DFT results

Within DFT-HSE06, the (1 0 0) face of FeCoPt₂ in I4/mmm (slab thickness = 5.7 Å) (remark: doubtful: it includes the strain energy of another functional's geometry) is found to have an E_surf of 2.2 J m-2.
La_Sc (14-fold site) in Sc₃CAs in Cmcm (5.56% La-doped) was studied in vdW-DF-cx, where its density of states within about 0.4 eV of the Fermi energy equals 0.780 states/eV per atom.